Calculated properties

Q: What does r²SCAN shifted to the HSE06 gap give for rhombohedral La2OSeF2 (space group R-3m, No. 166)?
A: The energy at which direct absorption first reaches 1 per micrometre is 4.14 eV, the calculated energy difference ΔE (absorption onset minus band gap) is 0.37 eV, the energy at which direct absorption first reaches 10 per micrometre is 4.56 eV, the 589 nm absorption coefficient due to k-conserving transitions is 0.00 per μm and the ideal solar conversion efficiency of a 0.5 micron thick PV cell without phonon-assisted absorption is 0.0 %.